Simulation summary

Calculations on Al3CoSi2Ti3 (space group P-62m, No. 189) with DFT-r2SCAN yield a states at the Fermi level per eV per atom of its element (Ti 3d) of 1.10, a states at the Fermi level per eV per atom of its element (Co 3d) of 0.54, a states at the Fermi level per eV per atom of its element (Al 3p) of 0.13 and a states at the Fermi level per eV per atom of its element (Si 3p) of 0.068.